We ran rev-vdW-DF2 on CoH(PF3)4_ads + H_ads → Co(PF3)4_ads + H2_ads on mixed Co/Si-terminated CoSi(100) pre-covered with 10.2 H per nm² (simulation cell of 1.56 nm² in the surface plane) and found that its d(Co–H) at the transition state for the bond being cleaved is 2.38 Å, its H···H distance in the TS, forming bond is 0.92 Å, its modulus of the imaginary harmonic frequency of the transition structure on a rigid slab is 41 cm-1, its q_Bader(ads) at the TS is -0.60 e and its ZPE difference between transition state and initial state is -0.05 eV.